First-principles data

At the GGA-PBE level, the orthorhombic WRuO$_{4}$ (100) surface in Cmmm, #65 (6.8 Å thin film) (remark: doubtful: it includes the strain energy of another functional's geometry) shows a surface energy of 1.06 J/m².

According to GGA-PBEsol, tetragonal Ta$_{2}$W$_{2}$TiC$_{5}$ in I4/mmm, #139 has a lowest optical phonon at the zone centre (negative if imaginary) of 93.85 cm⁻¹.

At the GGA-PBEsol level, substitutional sulfur on the phosphorus site in CuAu-ordered InGaP$_{2}$ in P$\bar{4}$m2, #115 (on 1 of 16 sublattice sites) shows a lattice constant a of 4.003 Å, a lattice constant c of 5.692 Å, a mean distance from the doped site to its 4 nearest neighbours of 2.537 Å and a change in volume per atom of 0.867 %.

According to GGA-PBE, the rhombohedral Al$_{2}$O$_{3}$ (11$\bar{2}$0) surface in R$\bar{3}$, #148 (7.2 Å thin film) has a calculated smallest direct gap of 3.651 eV. As measured, bulk Al2O3 (hR10, R-3c) has a band gap of 8.7 eV (ceramic, >99% purity).